HSE06 predicts that Co2 La1 N2 Sr1 in #115 (remark: doubtful: a missing or small moment may come from starting with too little spin, or none) has a cell volume per atom of 16.1 Å³/atom.

r²SCAN predicts that wurtsalt ZnZrN₂ has a cell volume per atom of 12.3 Å³/atom.

GGA-PBEsol predicts that Al1 Cl6 Cs2 Li1 in #225 (0.5 GPa) has a cell volume per atom of 24.3 Å³/atom.

PET-OMat-S (machine-learned potential) gives ordered MnAl₁.₅In₀.₅ in #69 a cell volume per atom of 17.3 Å³/atom.